Calculations on Bi2CdCa2 (Cmc2_1, #36) with PET-OMat-S (machine-learned potential) yield a formation energy of -0.63 eV/atom.

With r2SCAN, we obtain for In3Ga2N5 (I-4m2) a calculated smallest direct gap of 0.439 eV.